When Te-site Sb in Mo2S5TeW (P3m1) (site fraction 1/7) is calculated with r2SCAN+rVV10, the substitution energy is 0.91 eV.